Computed values

| compound | symmetry | theory | computed lowest direct band-gap energy E_dir [eV] |
|---|---|---|---|
| NaYIn2Cl6 | R3 | GW (G0W0@HSE06) | 6.040 |